First-principles data

1. Si4C [C2], neutral Si vacancy (site 2 of 5), 40-atom cell, Si-rich: DFT (PBEsol) (remark: doubtful: the cell isn't fully relaxed) ΔE_f 2.9 eV
2. hexagonal YCu3Ga2 [P63/mmc, hexagonal], Vac_Cu[0] center (12-fold site), periodic cell with 36 atoms: DFT (PBEsol) average DOS within approximately ±0.4 eV of the Fermi level 0.451 states/eV per atom